Within rev-vdW-DF2, cyclo[CCHCHCHCH] adsorbed on Mo(111) is found to have a closest C(ads)–Mo(surf) contact of 2.34 angstrom, a maximum C-C bond length within the adsorbate of 1.47 angstrom and a r_max(C–H), adsorbate-internal bonds of 1.10 angstrom.